Simulation summary

r²SCAN run on chlorargyrite (AgCl), (311) surface, terminated by a half-occupied layer of Ag over Cl, from the bulk band edges finished: E_vac − E_VBM = 6.4 eV [experiment: AgCl (Fm-3m): ionisation energy = 6 eV (photoemission threshold)]